First-principles data

Si-doped monoclinic ZrO2 (P21/c) with 6.25% of cation sites substituted (clamped to the polar phase's (001) plane at -2% biaxial strain, in its own lowest orientation, one quasi-random Zr30Si2O64 cell) was studied in r²SCAN+rVV10 (remark: the monoclinic phase is strongly distorted), where its average dynamical charge of Si, Born (transverse) equals 3.90 e, its average dynamical charge of Zr, Born (transverse) equals 5.30 e and its average dynamical charge of O, Born (transverse) equals -2.61 e.